First-principles data

Calculations on the neutral selenium vacancy (V(Se)) in a sheet of WMoS3Se (36-atom cell) with mTASK (remark: doubtful) yield an ionization potential of 5.82 eV.

With HSE06 hybrid DFT, we obtain for BeHgS2(100) (Pna2_1) (12.8 Å film) an ionization potential of 6.60 eV.

Calculations on the (11-20) surface of RbBrF6 (R-3m) (3.9 Å film) with r2SCAN meta-GGA yield an ionization potential of 8.44 eV.

With DFT (PBEsol), we obtain for the (110) surface of Cs2KRhCl6 (Fm-3m) (11.2 Å film) an ionization potential of 5.39 eV.

Calculations on Sr2NH(10-10) (R-3m) (5.4 Å film) with r2SCAN meta-GGA yield an ionization potential of 2.21 eV.

With DFT (PBEsol), we obtain for a sheet of ZrTiI4 an ionization potential of 4.11 eV.

Calculations on a (110) film of LaCN2F (about 13 Å thick (on the ordered crystal's own axes), with H for the outermost F) with HSEsol yield an ionization potential of 5.96 eV.

With MS1, we obtain for MgSnN2(100) (Pna2_1) (5.9 Å film) an ionization potential of 4.91 eV.

With WC, we obtain for the (010) surface of Hg2Zn2S3Se (Cm) (4.0 Å film) an ionization potential of 5.83 eV.

Calculations on the (111) surface of vacancy-ordered double perovskite Cs2HfBr6 (Fm-3m) (18.7 Å film) with DFT (PBEsol) yield an ionization potential of 6.22 eV.

Calculations on CaInO2Cl(100) (C2/m) (16.2 Å film) with DFT (PBEsol) yield an ionization potential of 6.43 eV.

With HSE12s, we obtain for CsRbHCl(11-20) (R3m) (9.1 Å film) an ionization potential of 4.24 eV.